Computed values

brookite TiO2, uniaxially strained by +1.6% along [001]; r²SCAN; theoretical band gap: 2.8 eV [experiment: unstrained TiO2 (brookite, Pbca): band gap 3.0 eV]
CoNi2Cd3 (space group P4/mmm); HSE06; theoretical band gap: 0.0 eV
rutile HfO2, ε_biax = +1% in the (001) plane; HSEsol; theoretical band gap: 5.4 eV [experiment: unstrained HfO2 (monoclinic, P21/c): band gap 5.7 eV]
BiSc4Sb3S4 (space group I4mm); HSE06; theoretical band gap: 0.0 eV
Ba3P6N8O6 (space group P-3); MGGAC; theoretical band gap: 5.5 eV
PtSrBaCl (space group P21/m); optB88-vdW; theoretical band gap: 0.0 eV
cubic diamond (C); HSE06; theoretical band gap: 5.3 eV [experiment: band gap 5.47 eV (diamond II)]
ZrYSb2 (space group R-3m); HSE06; theoretical band gap: 0.0 eV
InZnF6 (space group R-3), sheared by +3.6% between the [0001] and [1-100] axes; r²SCAN; theoretical band gap: 0.0 eV
Ga3AlSb4 (space group Amm2); HSE06; theoretical band gap: 0.9 eV
PbZnS2 (space group Pmn21); HSEsol; theoretical band gap: 1.0 eV
SnTiS3Se (space group Cm); HSE03; theoretical band gap: 0.0 eV
Ga2InN2As (space group P3m1), ε_biax = +1.2% in the (10-10) plane; HSE06; theoretical band gap: 0.0 eV
RuNbAs (space group F-43m), at the lattice parameters of NbRuSb; revPBE0; theoretical band gap: 1.8 eV
SnIn2F4 (space group I4/mmm), at the lattice parameters of In2PbF4; rVV10 (remark: doubtful: a control may not isolate what it is meant to, or may not be quite as described); theoretical band gap: 1.4 eV
AuNb (space group Cmme); mBEEF; theoretical band gap: 0.0 eV
Al3Ga3InP7 (space group R3m), at the lattice parameters of InGa3Al3As7; r²SCAN; theoretical band gap: 1.1 eV
MnBa2TeO6 (space group Fm-3m), ε_biax = -1.5% in the (001) plane; HSE06 (remark: not the ground state); theoretical band gap: 2.1 eV
Pb2CdSnTe4 (space group R-3m); HSE06; theoretical band gap: 0.5 eV
Mo2Si (space group I4/mcm), sheared by +5.4% between the [100] and [001] axes; LDA; theoretical band gap: 0.0 eV
Al2In2P3As (space group Fmm2); HSE06; theoretical band gap: 2.0 eV
ordered Sn0.25Si0.25Ge0.5 (space group C2/m); PBEsol; theoretical band gap: 0.0 eV
ZnBeO2 (space group I-42d), ε_biax = +0.5% in the (100) plane; HSE06; theoretical band gap: 4.6 eV
PtCaSiGe2 (space group I4mm); HISS; theoretical band gap: 0.0 eV